Simulation summary

Pd7B3(10-10) surface in P63mc, no. 186
functional: RPBE
remark: on (10−10), next to Pd, at a higher saddle than the lowest, with the bond at 1.35 Å
RPBE energy of the O2 dissociation transition state relative to the gas-phase molecule and clean surface: 0.04 eV